According to PBE+rVV10L, ordered CdSe0.5Te0.5 [P3m1] has a formation energy per atom of -0.46 eV per atom.
According to DFT (r2SCAN), Ba2FeSnO6 [Pmmm] (remark: doubtful: it includes the strain energy of another functional's geometry) has a formation energy per atom of -2.32 eV per atom.